First-principles data

According to r²SCAN+rVV10, a C atom (bonded to H and 2 C; one of 2 alike) of intact adsorbed pyridine on bare Si(111), with adatoms and rest atoms (2×2) (coverage 0.65 per nm²) (remark: the real surface's full reconstruction is left out) has an interatomic distance between bonded C and H atoms of 1.08 Å, a length of the shortest carbon–carbon bond of 1.34 Å, a C-C bond length (max) of 1.49 Å and a perpendicular height above the outermost heavy atom of the adsorbate-free substrate of 1.9 Å.

At the r²SCAN+rVV10 level, a C atom (in C8H19O3Ti; bonded to 3 H and C; one of 6 alike) of the adsorbed product of the step O-Ti(OtBu)3* + H2O → O-Ti(OH)(OtBu)2* + tBuOH (earlier: Ti(OtBu)4 binds at O-H and loses OtBu as tBuOH) on hydroxylated anatase TiO2(001), with 4.7 terminal OH per nm² (coverage 0.78 per nm²) (remark: the real surface's full reconstruction is left out; the product may have lower forms) shows an interatomic distance between bonded C and H atoms of 1.09 Å, a bond length d(C-C) of 1.52 Å and a perpendicular height above the outermost heavy atom of the adsorbate-free substrate of 3.9 Å.

At the r²SCAN+rVV10 level, a C atom (in C4H10AlO; bonded to H, O and 2 C) of the adsorbed product of the step N-H* + AlMe2(OiPr) → N-AlMe(OiPr)* + CH4 on TiN(111) with a full NH adlayer extending the nitrogen sublattice (adsorbed at an areal density of 1.08/nm²) (remark: an idealized termination; the product may have lower forms) shows an interatomic distance between bonded C and H atoms of 1.10 Å, an interatomic distance between bonded C and O atoms of 1.41 Å, a bond length d(C-C) of 1.52 Å and a perpendicular height above the outermost heavy atom of the adsorbate-free substrate of 3.6 Å.

According to r²SCAN+rVV10, a C atom (in C9H23HfN3; bonded to H, N and C) of the adsorbed product of the step O-Hf(NEtMe)3* + O → O-Hf(NEtMe)2(NMeCHMe)* + OH (earlier: Hf(NEtMe)4 binds at O-H and loses NEtMe as HNEtMe) on OH-terminated m-HfO₂(1̄11) (terminal OH: 2.3 nm⁻², bridging OH: 2.3 nm⁻²) (adsorbed at an areal density of 0.76/nm²) (remark: the product may have lower forms) has an interatomic distance between bonded C and H atoms of 1.08 Å, an interatomic distance between bonded C and N atoms of 1.37 Å, a bond length d(C-C) of 1.49 Å and a perpendicular height above the outermost heavy atom of the adsorbate-free substrate of 4.0 Å.

According to r²SCAN+rVV10, a C atom (in C8H20N2OTa; bonded to 2 H, N and C; C-N 1.47 Å, C-C 1.52 Å) of the adsorbed product of the step O-Ta(NtBu)(NEt2)2* + H2O → O-Ta(NtBu)(NEt2)(OH)* + HNEt2 (earlier: Ta(NtBu)(NEt2)3 binds at O-H and loses NEt2 as HNEt2) on OH-terminated amorphous Ta₂O₅ (4.7 OH nm⁻²) (adsorbed at an areal density of 0.79/nm²) (remark: one small patch, and a learned potential made the glass; the surface is metastable, as it has a lower form; the product may have lower forms) has an interatomic distance between bonded C and H atoms of 1.10 Å and a perpendicular height above the outermost heavy atom of the adsorbate-free substrate of 1.3 Å.

At the r²SCAN+rVV10 level, a C atom (bonded to H and 2 C, and to Cu of the surface; one of 2 alike) of intact adsorbed tricarbonyl(1,3-cyclohexadiene)ruthenium on clean Cu(111) (adsorbed at an areal density of 1.14/nm²) (remark: partly dissociated, with a bond stretched by over 18%; at best metastable, as a reacted form is lower) shows an interatomic distance between bonded C and H atoms of 1.09 Å, a length of the shortest carbon–carbon bond of 1.37 Å, a C-C bond length (max) of 1.50 Å, a length of the C-Cu bond to the substrate of 2.48 Å and a perpendicular height above the outermost heavy atom of the adsorbate-free substrate of 2.6 Å.

According to r²SCAN+rVV10, a C atom (bonded to 3 H and C) of intact adsorbed BuPO3H2 on a-SiO₂ (4.1 F/nm²) (adsorbed at an areal density of 0.69/nm²) (remark: one small patch, and a learned potential made the glass; the surface is metastable, as it has a lower form) has an interatomic distance between bonded C and H atoms of 1.09 Å, a bond length d(C-C) of 1.52 Å and a perpendicular height above the outermost heavy atom of the adsorbate-free substrate of 0.8 Å.

According to r²SCAN+rVV10, a C atom (bonded to 3 H and C; one of 3 alike) of intact adsorbed NEt3 on hydroxyl-covered monoclinic ZrO₂(1̄11) with a bridging OH density of 4.5 × 10¹⁴ cm⁻² (adsorbed at an areal density of 0.75/nm²) has an interatomic distance between bonded C and H atoms of 1.09 Å, a bond length d(C-C) of 1.53 Å and a perpendicular height above the outermost heavy atom of the adsorbate-free substrate of 3.3 Å.

At the r²SCAN+rVV10 level, a C atom (bonded to H and 2 C; one of 4 alike) of intact adsorbed NiCp2 on (2×2)-O/Ru(0001) (0.25 ML, hcp hollow) (adsorbed at an areal density of 0.99/nm²) (remark: partly dissociated, with a bond stretched by over 18%) shows an interatomic distance between bonded C and H atoms of 1.08 Å, a length of the shortest carbon–carbon bond of 1.38 Å, a C-C bond length (max) of 1.42 Å and a perpendicular height above the outermost heavy atom of the adsorbate-free substrate of 2.2 Å.

At the r²SCAN+rVV10 level, a C atom (in C6H5CoO; bonded to H, 2 C and Co; one of 5 alike) of the adsorbed product of the step CoCp(CO)2 → Co(C5H5)(CO)* + CO* on clean Pd(111) (adsorbed at an areal density of 0.95/nm²) (remark: may be in another magnetic state; the product may have lower forms) shows an interatomic distance between bonded C and H atoms of 1.08 Å, a length of the shortest carbon–carbon bond of 1.42 Å, a C-C bond length (max) of 1.43 Å, an interatomic distance between bonded C and Co atoms of 2.12 Å and a perpendicular height above the outermost heavy atom of the adsorbate-free substrate of 2.9 Å.